Simulation summary

According to GGA-PBEsol, BeZnSnSiAs4 (I-4) has a minimum optical phonon frequency ω_min at the Γ point (imaginary modes negative) of 82.71 cm^-1.
According to r²SCAN, Ni2AuSn2 (P3m1) (at 3 GPa) has a minimum optical phonon frequency ω_min at the Γ point (imaginary modes negative) of 67.55 cm^-1.
According to MACE-MPA-0 (machine-learned potential), Ti6Nb4CoPd (I4/mmm) (+0.5% biaxial strain in the (110) plane) has a minimum optical phonon frequency ω_min at the Γ point (imaginary modes negative) of 70.44 cm^-1.
According to GGA-PBEsol, BeHgS2 (Pmc21) has a minimum optical phonon frequency ω_min at the Γ point (imaginary modes negative) of 30.51 cm^-1.
According to HSE, LaSe2 (C2/m) has a minimum optical phonon frequency ω_min at the Γ point (imaginary modes negative) of 56.25 cm^-1.
According to GGA-PBEsol, ScNbO4 (C2/m) has a minimum optical phonon frequency ω_min at the Γ point (imaginary modes negative) of 82.19 cm^-1, an average electronic part of the relative permittivity of 4.664 and a direction-averaged n(0) of 2.160.
According to SevenNet-l3i5+D3(BJ) (machine-learned potential), Cd2SiO4 (C2/m) has a minimum optical phonon frequency ω_min at the Γ point (imaginary modes negative) of 67.79 cm^-1.
At the HSE level, Na2TiTeO6 (R3) (-2.4% biaxial strain in the (0001) plane, other dimensions held) shows a minimum optical phonon frequency ω_min at the Γ point (imaginary modes negative) of 167.0 cm^-1.